PW6B95-D3(BJ)//ωB97X-D3(BJ) gives the gas-phase proton-transfer reaction Ti(NH2)Br3 + NH3 → Ti(NH2)2Br2 + HBr (remark: the same calculation in ωB97M-V missed its lab check on activation energies; the saddle lies below the separated products) a singlet TS enthalpy relative to isolated reactants (T = 298 K) of 56.5 kJ mol⁻¹.
ωB97M-V//ωB97X-D3(BJ) gives the gas-phase ligand-exchange reaction RuOF4 + SiH2I2 → RuOF3I + SiH2FI (remark: not checked against measurements) a singlet TS enthalpy relative to isolated reactants (T = 298 K) of 22.7 kJ mol⁻¹.
r2SCAN-D4//ωB97X-D3(BJ) gives the gas-phase abstraction Rh(MeCp)(chd) + Cl → Rh(cyclo[C(CH2)CHCHCHCH])(chd) + HCl (chd: 1,3-cyclohexadiene) (remark: the same calculation in ωB97M-V missed its lab check on activation energies; the saddle lies below the separated products; a lower saddle may exist) a 298 K activation enthalpy for the doublet channel measured from the separated-reactant asymptote of -105.3 kJ mol⁻¹.
PBE0-D3(BJ)//ωB97X-D3(BJ) predicts that the gas-phase protolysis MoHCp(CO)3 + HCOOH → Mo(HCOO)Cp(CO)3 + H2 (remark: the same calculation in ωB97M-V missed its lab check on activation energies) has a singlet TS enthalpy relative to isolated reactants (T = 298 K) of 174.4 kJ mol⁻¹.
PW6B95-D3(BJ)//ωB97X-D3(BJ) gives the gas-phase protolysis Ru(Me-amd)2(CO)2 + (CH3)2NNH2 → Ru(CH3N(CH3)NH)(Me-amd)(CO)2 + HMe-amd (HMe-amd: N,N'-dimethylacetamidine, Me-amd: N,N'-dimethylacetamidinate) (remark: the same calculation in ωB97M-V missed its lab check on activation energies; the saddle lies below the separated products) a singlet TS enthalpy relative to isolated reactants (T = 298 K) of -21.5 kJ mol⁻¹.
PW6B95-D3(BJ)//ωB97X-D3(BJ) predicts that the gas-phase abstraction Si(CH3)4 + CH3 → Si(CH2)(CH3)3 + CH4 (remark: the same calculation in ωB97M-V missed its lab check on activation energies) has a 298 K activation enthalpy for the doublet channel measured from the separated-reactant asymptote of 41.0 kJ mol⁻¹.
ωB97M-V//ωB97X-D3(BJ) gives the gas-phase oxidative addition RhCl(CO) + H2S → RhH(SH)Cl(CO) (remark: this method missed its lab check on activation energies) a singlet TS enthalpy relative to isolated reactants (T = 298 K) of -52.5 kJ mol⁻¹.
CCSD(T)//ωB97X-D3(BJ) gives the gas-phase proton-transfer reaction SiCl2(OH)2 + H2O → SiCl(OH)3 + HCl (remark: the same calculation in ωB97M-V missed its lab check on activation energies; part of the path wasn't followed, so the barrier may be higher) a singlet TS enthalpy relative to isolated reactants (T = 298 K) of 53.5 kJ mol⁻¹.
PW6B95-D3(BJ)//ωB97X-D3(BJ) (ωB97X-V for some structures) gives the bimolecular oxidative-addition reaction between RuCl2(CO)2(g) and SiH2Cl2(g) producing Ru(SiH2Cl)Cl3(CO)2(g) (remark: the same calculation in ωB97M-V missed its lab check on activation energies; a lower saddle may exist) a TS enthalpy relative to isolated reactants (triplet surface, T = 298 K) of 142.9 kJ mol⁻¹.
PW6B95-D3(BJ)//ωB97X-D3(BJ) gives the gas-phase proton-transfer reaction MoBr4 + CH3OH → Mo(CH3O)Br3 + HBr (remark: the same calculation in ωB97M-V missed its lab check on activation energies; the saddle lies below the separated products) a TS enthalpy relative to isolated reactants (triplet surface, T = 298 K) of 14.6 kJ mol⁻¹.
r2SCAN-D4//ωB97X-D3(BJ) predicts that the gas-phase ligand-exchange reaction BBr3 + SiCl(CH3)3 → BBr2Cl + SiBr(CH3)3 (remark: not checked against measurements) has a singlet TS enthalpy relative to isolated reactants (T = 298 K) of 102.4 kJ mol⁻¹.
PBE0-D3(BJ)//ωB97X-D3(BJ) gives the gas-phase ligand-exchange reaction MoO2Br2 + SiCl(CH3)3 → MoO2BrCl + SiBr(CH3)3 (remark: not checked against measurements) a singlet TS enthalpy relative to isolated reactants (T = 298 K) of 99.8 kJ mol⁻¹.
PW6B95-D3(BJ)//ωB97X-D3(BJ) predicts that the gas-phase proton-transfer reaction W(OH)2Br3 + H2O → W(OH)3Br2 + HBr (remark: the same calculation in ωB97M-V missed its lab check on activation energies; the saddle lies below the separated products; strong spin-orbit coupling is left out) has a 298 K activation enthalpy for the doublet channel measured from the separated-reactant asymptote of 13.8 kJ mol⁻¹.
ωB97M-V//ωB97X-D3(BJ) gives the gas-phase ligand-exchange reaction Mo(CH2CHCH2)4 + SiH2Cl2 → Mo(CH2CHCH2)3Cl + SiH2ClCH2CHCH2 (remark: not checked against measurements; part of the path wasn't followed, so the barrier may be higher) a singlet TS enthalpy relative to isolated reactants (T = 298 K) of 112.7 kJ mol⁻¹.
PBE0-D3(BJ)//ωB97X-D3(BJ) predicts that the gas-phase protolysis SnClI3 + HI → SnI4 + HCl (remark: the same calculation in ωB97M-V missed its lab check on activation energies) has a singlet TS enthalpy relative to isolated reactants (T = 298 K) of 60.0 kJ mol⁻¹.
PBE0-D3(BJ)//ωB97X-D3(BJ) gives the gas-phase ligand exchange MoO2(acac)2 + Al(CH3)3 → MoO2(acac)(CH3) + Al(acac)(CH3)2 (acac: acetylacetonate) (remark: not checked against measurements) a singlet TS enthalpy relative to isolated reactants (T = 298 K) of -18.7 kJ mol⁻¹.